Compound	Symmetry	System	Method	Theoretical band gap [eV]
C6N12O16	P21/c, no. 14	at 1 GPa	DD-PBE0	5.7
Ba2TiO2S2	P21/m	-	r2SCAN	2.9